Compound  Symmetry  Case  Method  Remark  Result
ligand-exchange intermediate for AlCl₃(g) + Al(CH₃)₃(g) → Al(CH₃)Cl₂(g) + Al(CH₃)₂Cl(g)  -  total spin 0, having both the existing and the new bonds  ωB97X-D3(BJ)  -  r_Al–Cl (bond formed during the reaction) 2.31 Å; Al–Cl Mayer BO (bond made in the reaction) 0.57
bare a-InGaZnO₄ surface  -  surface O atom (bonded to Zn, and to Ta of the adsorbate; 0.3 Å below the adsorbate-free surface's top heavy atom) beside the adsorbed product of the step Ta(NMe2)5 → Ta(NMe2)4* + NMe2*, adsorption density 0.86 nm⁻²  r2SCAN+rVV10  one small patch, and a learned potential made the glass; the product may have lower forms  O–Zn bond length 1.96 Å; r(O_surf–Ta_ads) 1.88 Å
gas-phase reaction [InH2(OMe)]2 → 2 InH2(OMe)  -  -  CCSD(T)//PBE0-D3(BJ)  not checked against measurements  ΔH_298K of dissociation 211.2 kJ/mol
the gas-phase reaction Ir(MeCp)(C2H4)2 → Ir(C2H4)2 + MeCp  -  -  ωB97M-V//PBE0-D3(BJ)  not checked against measurements  bond strength as the dissociation enthalpy at T = 298 K 347.5 kJ/mol; Gibbs free energy of reaction at 298 K and 1 bar 286 kJ/mol; Gibbs free energy of reaction at 500 K and 1 bar 243 kJ/mol; Gibbs free energy of reaction at 700 K and 1 bar 200 kJ/mol
an adatom of P on free-standing monolayer 2H-MoTe2  -  -  rev-vdW-DF2  -  stable charge state at midgap Fermi level 0.00 e
gaseous Ru(cod)(CO)2  -  name: dicarbonyl(1,5-cyclooctadiene)ruthenium  ωB97M-V without VV10//ωB97X-D3(BJ)  not checked against measurements  static isotropic electronic polarizability α_iso 23.7 Å3
interstitial Ba solute atom in hydrogen-containing amorphous silicon nitride (SiN:H, 20% H)  -  0 charge state, average over supercells  r2SCAN meta-GGA  the glass is a bond-switching model  atoms-in-molecules charge of Ba in the pre-migration state 1.56 e; M_tot at the migration IS 0 Bohr magnetons; nearest-neighbor distance of Ba in the initial state of migration 2.52 Å; network deformation energy of the glass in the initial configuration of the diffusion hop 4.91 eV
trisilylamine adsorbed on amorphous HfO2 with 6.7 OH per nm²  -  0.84 intact molecules per nm²  r2SCAN+rVV10  one small patch, and a learned potential made the glass  total Bader charge summed over the adsorbate atoms, net of nuclear charge 0.01 e; adsorbate-induced shift of the vacuum level 0.02 eV
reactant complex of the gas-phase insertion Pt(CH3)3Cp + SiH2 → Pt(SiH2CH3)(CH3)2Cp  -  multiplicity: singlet  ωB97X-D3(BJ)  -  Pt-C internuclear distance for the bond broken in going from reactants to products 2.07 Å; Mayer bond order for the platinum–carbon bond that undergoes cleavage in the reaction 0.96; r_Pt–Si (bond formed during the reaction) 2.97 Å; Pt–Si Mayer BO (bond made in the reaction) 0.24; r_Si–C (bond formed during the reaction) 3.02 Å; Si–C Mayer BO (bond made in the reaction) 0.06
NH₂ on Al-terminated Al₃Ti(110)  -  -  rev-vdW-DF2  -  shortest N-Al distance (adsorbate N, surface Al) 1.98 Å; intra-adsorbate N–H bond length 1.03 Å
amorphous 2:1:3 indium-gallium-zinc oxide  -  O atom (bonded to 2 In, 1 Ga and 1 Zn; 3.67 Å from the defect) at interstitial H (charge -1; as H on metal; nearest metals Ga at 1.7 Å, Zn at 2.0 Å, Zn at 2.4 Å, Zn at 2.8 Å and Zn at 3.2 Å)  r2SCAN meta-GGA  such values missed their lab check; a learned potential made the glass; usually not the lowest form at this charge  ¹⁷O quadrupolar coupling constant C_Q 2.49 MHz; electric-field-gradient (EFG) asymmetry η 0.56
tetragonal GeO₂  -  pair made of an O vacancy and Al replacing Ge, charge -1, atom: O with 1 Al at 1.86 Å and 2 Ge at 1.87 to 1.89 Å, 1.9 Å from the defect  HSE06 ΔSCF on r2SCAN geometries  such values missed their lab check  ΔBE(O 1s) vs. defect-free bulk -0.54 eV
amorphous In-Ga-Zn oxide (In:Ga:Zn = 3:1:1)  -  In atom (bonded to 6 O at 2.05 to 2.62 Å), defect-free, quenched sample 1  LAK on r2SCAN geometries  such values missed their lab check, which had only other elements; a learned potential made the glass  quadrupole coupling constant C_Q of ¹¹⁵In 212 MHz
the gas-phase ion-pair formation e⁻ + InCl2Br → InClBr⁺ + Cl⁻ + e⁻  -  -  ωB97M-V//ωB97X-D3(BJ)  not checked against measurements  0 K thermochemical threshold energy 8.03 eV
alpha-quartz SiO2  P3221  P on Si's site next to a vacancy of O, net spin 0 μB at charge +1 and 1 μB at charge 0, in a metastable form at charge 0  r2SCAN meta-GGA  this method missed its lab check  (0/+1) thermodynamic transition level above the valence band edge 4.60 eV; (0/+1) thermodynamic transition level below the conduction band edge 2.01 eV
Ta₂C  P3̄m1, #164  Alᵢ diffusion  optB86b-vdW on r2SCAN geometries  not checked against measurements  barrier to migration parallel to the (001) plane 3.52 eV; upper bound on the barrier to 3D long-range migration, E_m 4.19 eV; solution energy at the highest saddle point, relative to bulk Al 8.69 eV
gas-phase reaction Hf(N(CH3)2)4 → Hf(N(CH3)2)3(CH3N) + CH3  -  -  a collision-limit estimate on r2SCAN-D4//PBE0-D3(BJ) with Lindemann falloff  not checked against measurements  log10 of an upper bound on the rate constant in s⁻¹ at 300 °C, in 100 Pa of N₂ -8.0
polar Pca2₁ Hf₀.₅Zr₀.₅O₂ with cation-site fractions of 6.25% Ga and 6.25% Ta  -  unstressed, disorder represented by a single Hf₁₄Zr₁₄Ga₂Ta₂O₆₄ quasirandom cell  HSE06 hybrid DFT  not checked against measurements  calculated VBM–CBM gap (counting any defect levels) 5.44 eV
bare Ru(0001) versus amorphous HfO2 with 6.7 OH per nm²  -  initial uptake of (cyclopentadienyl)tris(dimethylamido)hafnium after the inhibitor butylphosphonic acid (100 Pa; a full layer wherever it stays), precursor at 10 Pa  transition-state theory on rev-vdW-DF2//r2SCAN+rVV10 (no better than guessing on published processes)  this method missed its lab check on sticking probabilities; first steps on ideal surfaces, not a film's selectivity; one patch of a glass that a learned potential made; this approach missed its lab check on selectivity; uptake on HfO2 is rough; uptake on Ru(0001) may be too low  log10 of the ratio of the uptake rate on Ru(0001) to that on HfO₂ at 150 °C -73.3; log10 of the ratio of the uptake rate on Ru(0001) to that on HfO₂ at 250 °C -59.4
(2×2)-O_hcp/Ru(0001) at θ_O = 0.25  -  F atom (bonded to Mo; one of 3 alike) of intact adsorbed MoF6, adsorption density 0.99 nm⁻²  r2SCAN ΔSCF on r2SCAN+rVV10 geometries  not checked against measurements; partly dissociated, with a bond stretched by over 18%  ΔBE(F 1s) vs. F bonded to Mo in MoF₆(g) (adsorbate-free surface work function Φ added) -4.73 eV; F 1s XPS shift due to initial-state effects, relative to Mo-bound F in MoF₆ vapor, after adding the work function of the surface without adsorbate -1.94 eV; electronic relaxation part of the work-function-corrected fluorine 1s XPS shift vs. F attached to Mo in MoF₆ vapour (Φ of the adsorbate-free surface added) -2.79 eV
Si substituting for Ru at the metastable form of the coincidence interface of RuAl(110) with O-terminated α-quartz SiO2(0001)  -  1 solute per 1.26 nm², 10:6 surface unit cell match, twist angle 0°, SiO₂ strain 1.1% and -1%  r2SCAN meta-GGA  not checked against measurements; an idealized interface, with no sites tried inside the SiO2; the partner has distorted; the clean interface may be only metastable; may not be fully relaxed; the host has moments that may be an artifact; the interface was relaxed in a higher electronic state  minimum segregation energy over all sites, relative to a substitutional site in bulk RuAl (negative if bound) -2.96 eV
ZrN  Fm3̄m, #225  random distribution of H on the N sublattice, c = 5.8/100 per lattice site, or 12% relative to N sites only  DFT (PBEsol)  -  shortest H–H distance 3.19 Å; d_min(H–N) 3.18 Å; d_min(H–Zr) 2.21 Å; shortest N–N distance 3.17 Å; d_min(N–Zr) 2.20 Å; shortest Zr–Zr distance 3.10 Å
F at the Σ3 (111)[1-10] symmetric tilt grain boundary (coherent twin) in fcc Cu  -  substituting for Cu, 3.01 solute atoms per nm²  r2SCAN meta-GGA  the solute's site lies off the boundary plane  minimum F-Cu distance 2.23 Å; QTAIM (Bader) atomic charge of the F solute -0.75 e; grain boundary expansion relative to the clean boundary, measured along the boundary normal 0.03 Å
amorphous In-Ga-Zn oxide (In:Ga:Zn = 1:1:2)  -  Ga atom (bonded to 5 O; 3.02 Å from the defect) at interstitial H (charge +1; as a hydroxyl; nearest metals Zn at 2.3 Å, Zn at 2.5 Å, Ga at 2.5 Å, In at 2.9 Å and Ga at 3.0 Å)  r2SCAN meta-GGA  not checked against measurements; a learned potential made the glass; without the cell's charged background, about 0.2 eV higher per unit of positive charge; with the core hole its sign may differ  Ga 1s BE shift (initial state only) vs. mean Ga BE of the defect-free film 0.18 eV; Ga 1s BE shift (initial state only, same atom, defective minus pristine) 0.14 eV
single Hf atom on freestanding pristine monolayer 1T-PtSe₂  -  -  r2SCAN+rVV10  this method missed its lab check; may not be converged  E_TS − E_free atom for penetration through the sheet -6.37 eV; transition-state energy for passing through the sheet, relative to bulk Hf 0.32 eV
aqueous equilibrium [Sb(OH)3] + NO3⁻ + H2O + H⁺ ⇌ [Sb(NO3)(OH)2(H2O)2]  -  ligand, in any protonation state: nitrate  DLPNO-CCSD(T)/CBS//B3LYP-D4 plus ωB97M-V/SMD solvation with no outer waters and a literature proton hydration energy  not checked against measurements, and ωB97M-V/SMD's mean absolute error on binding constants is 8.1 log units  log K value for the reaction at 25 °C -6.6
hydrolysis of the Si–H bond of Si(OH)₂F-H in water  -  pure water, 3 explicit water molecules added, via the associative pathway  ωB97M-V/SMD//B3LYP-D4  this method missed its lab check  reactant-complex free energy at 25 °C, referenced to the free reactants 10.1 kJ/mol; G_rel of the 1st TS (Si–O formation with 2-fold H transfer, 25 °C, separated reactants as reference) 67.2 kJ/mol; Gibbs energy of the addition intermediate at 25 °C measured from the isolated reactants 61.6 kJ/mol; ΔG‡ of TS2 (Si–H scission with H transfer, 25 °C) measured from the separated reactants 85.8 kJ/mol; relative Gibbs energy of the post-reaction complex (25 °C, separated reactants as zero) -69.8 kJ/mol
gaseous BCl3(PH3)  -  -  PBE0-D3(BJ)  -  total dipole moment 5.53 D; E(HOMO) -8.21 eV; calculated HOMO-LUMO energy gap 7.43 eV; ZPVE 93.1 kJ/mol; standard molar entropy S°_m(298 K) 354 J/(mol K); strongest infrared absorption peak, harmonic wavenumber 785 cm⁻¹
pristine molybdenum (110) substrate  -  F atom (bonded to Hf, and to Mo of the surface; one of 3 alike) of intact adsorbed HfF4, adsorption density 0.89 nm⁻²  PBEsol ΔSCF on r2SCAN+rVV10 geometries  its lab check passed, but had no case like this  F 1s binding energy (referenced to the Fermi level, calibrated to one measured line) 684.79 eV
electron-induced dipolar dissociation of gaseous AsOI₂ into I⁻ and AsOI⁺  -  -  CCSD(T)//ωB97X-D3(BJ)  not checked against measurements  0 K thermochemical threshold energy 6.84 eV
SiH₃CH₃ adsorbed on the Co/Si termination of CoSi(100)  -  -  RPBE//rev-vdW-DF2  the same calculation in rev-vdW-DF2 missed its lab check  surface binding energy of the adsorbate, E_b (negative if bound) -0.52 eV; formation energy relative to CH₄(g), SiH₄(g) and H₂(g) -0.20 eV
the Mo-terminated A15 Mo3Al(001) / 4 atomic planes of hcp Ru(0001) / Mo-terminated A15 Mo3Al(001) junction  -  listed from the bottom up, matched at 4:15:4 surface cells, strained by up to 2.3%, each crystal's close-packed rows turned from the last one's by 14° then 14°  PBEsol + Landauer transport  the same calculation in r2SCAN missed its lab check on sharp joins of pure metals; an idealized interface; a layer is distorted or partly rebuilt; a lower structure may exist  specific resistance 3.41 fΩ m²; electron reflection coefficient R (mean) 65.1 %; Landauer conductance per unit area 0.1905 ×10¹⁵ S/m²